PbTiO3 (No. 99) was studied in PBEsol on HSE06 bands + SOC, where its directionally averaged hole mobility at 300 K equals 82.52 cm² V⁻¹ s⁻¹, its basal-plane hole mobility at 300 K equals 103.1 cm² V⁻¹ s⁻¹ and its hole drift mobility μp (∥ c, T = 300 K) equals 41.38 cm² V⁻¹ s⁻¹.
ScAlN2 (No. 123) was studied in PBEsol on HSE06 bands + SOC, where its directionally averaged hole mobility at 300 K equals 296.1 cm² V⁻¹ s⁻¹, its basal-plane hole mobility at 300 K equals 387.1 cm² V⁻¹ s⁻¹, its hole drift mobility μp (∥ c, T = 300 K) equals 114.3 cm² V⁻¹ s⁻¹, its μp (∥ stress, 300 K) equals 387.1 cm² V⁻¹ s⁻¹ and its average hole mobility perpendicular to the stress at 300 K equals 250.7 cm² V⁻¹ s⁻¹.